Simulation summary

1. SnO2 (100) [P42/mnm] covered by Cu2CdSiS4 (110) [Pmn21]: r²SCAN+rVV10 W_sep 0.44 J/m^2, minimum interfacial distance 2.12 Å, interface dipole -1.02 eV
2. TiAl3 (001) [I4/mmm] covered by TiSi (110) [Pnma]: r²SCAN+rVV10 W_sep 2.91 J/m^2, minimum interfacial distance 2.37 Å, contact potential difference V_CPD 0.05 eV
3. InAlAs2 (110) with a ScNi overlayer: DFT (r2SCAN) interfacial energy γ -0.50 J/m^2
4. F-43m BP(110) on P213 FeSi(110): r²SCAN+rVV10 W_sep 2.92 J/m^2, minimum interfacial distance 1.96 Å, interface dipole -0.14 eV
5. RuAl (110)/Li2O (111) (antifluorite type) interface: r²SCAN+rVV10 (remark: this method failed a lab check: a work of adhesion's change between two substrates) W_sep 0.78 J/m^2, W_adh (upper limit 2 × metal surface energy) 0.78 J/m^2, Young's contact angle 135 degrees
6. Sr2TiO4 (110) [I4/mmm] covered by SrSn (010) [Cmcm]: r²SCAN+rVV10 minimum interfacial distance 2.32 Å, interface dipole -0.83 eV
7. Pd (001)/Al2O3 (0001) (corundum structure) interface: r²SCAN+rVV10 with HSE06 band edges n-type Schottky barrier height 5.55 eV
8. Ge (001) with a ScSb overlayer: DFT (r2SCAN) interfacial energy γ 0.23 J/m^2
9. RuTi in contact with amorphous ZrO2: r²SCAN with HSE06 band edges (remark: a learned potential made the glass; doubtful) p-type Schottky barrier height 4.022 eV
10. RbHgF3 (100) [Pm-3m] covered by 4H SiC (10-10): r²SCAN+rVV10 W_sep 3.20 J/m^2, minimum interfacial distance 1.61 Å, interface dipole -0.43 eV
11. BaTi2O5 (10-1) [C2]/Ge (110) [Fd-3m] heterojunction: r²SCAN+rVV10 with HSE06 band edges VBO (BaTi2O5 relative to Ge) -3.17 eV, CBO (BaTi2O5 relative to Ge) -0.27 eV
12. 1L-WS2 covered by SiO2 (101) [P41212]: r²SCAN+rVV10 (remark: an idealized interface; this method failed its lab check) inverse interfacial capacitance density including ionic relaxation 1.3 m²/F, extra SiO₂-equivalent thickness with electronic and lattice screening 0.5 Å
13. ThP (100) [Fm-3m]/OsAs2 (010) [Pnnm]: r²SCAN+rVV10 with HSE06 band edges (remark: this method failed a lab check: a barrier's change between two metals on one substrate) n-type Schottky barrier height 0.27 eV, p-type Schottky barrier height 0.99 eV
14. interface of In0.5Ga0.5As0.875Sb0.125 with In0.625Al0.125Ga0.25As, (001) orientation, at the in-plane lattice constant of AlP0.3125Sb0.6875: HSE06 + SOC CBO (In0.625Al0.125Ga0.25As relative to In0.5Ga0.5As0.875Sb0.125) 0.068 eV, VBO (In0.5Ga0.5As0.875Sb0.125 relative to In0.625Al0.125Ga0.25As) 0.205 eV, computed bandgap of In0.5Ga0.5As0.875Sb0.125 0.409 eV, computed bandgap of In0.625Al0.125Ga0.25As 0.681 eV
15. MgAl2O4 (110) [Fd-3m] covered by Cr (110) [Im-3m]: r²SCAN+rVV10 minimum interfacial distance 1.97 Å, interface dipole 1.25 eV
16. BaBiO3 (20-1) [C2/m] covered by Zr2N2S (0001) [P63/mmc]: r²SCAN+rVV10 W_sep 0.86 J/m^2, minimum interfacial distance 1.98 Å, interface dipole 2.68 eV
17. Au (001)/RuO2 (110) (rutile type) interface: r²SCAN+rVV10 W_sep 1.39 J/m^2, W_adh (upper limit 2 × metal surface energy) 1.39 J/m^2, Young's contact angle 90 degrees, interfacial distance 1.60 Å
18. Pnma Ni2Si(001) on Pnma Ca2Sn(100): r²SCAN+rVV10 with HSE06 band edges (remark: this method failed a lab check: a barrier's change between two metals on one substrate) n-type Schottky barrier height 0.20 eV, p-type Schottky barrier height 0.18 eV
19. PbSe (110) [Fm-3m]/Gd2O3 (110) [Ia-3] heterojunction: r²SCAN+rVV10 with HSE06 band edges (remark: 4f levels left out) VBO (PbSe relative to Gd2O3) 2.25 eV
20. SrO2 (001) [I4/mmm]/Ca3SnO (100) [Pm-3m] heterojunction: r²SCAN+rVV10 with HSE06 band edges VBO (SrO2 relative to Ca3SnO) -4.44 eV, CBO (SrO2 relative to Ca3SnO) 0.03 eV
21. film of amorphous Hf2Y2O7 on Si: r²SCAN with hybrid band edges (remark: a learned potential made the glass; this method failed its lab check) conduction-band offset ΔEc (barrier for electrons) 1.878 eV, valence-band offset ΔEv (barrier for holes) 3.19 eV
22. R-3m PtTe(0001) on R-3c AlF3(0001): r²SCAN+rVV10 with HSE06 band edges (remark: this method failed a lab check: a barrier's change between two metals on one substrate) n-type Schottky barrier height 1.28 eV, p-type Schottky barrier height 9.47 eV
23. AlAs0.5Sb0.5/In0.625Ga0.375As on InP(001): HSE06 + SOC CBO (In0.625Ga0.375As relative to AlAs0.5Sb0.5) -0.979 eV, VBO (AlAs0.5Sb0.5 relative to In0.625Ga0.375As) -0.051 eV, computed bandgap of AlAs0.5Sb0.5 1.566 eV, computed bandgap of In0.625Ga0.375As 0.536 eV
24. YAu on c-BN(110): DFT (r2SCAN) interfacial energy γ 2.52 J/m^2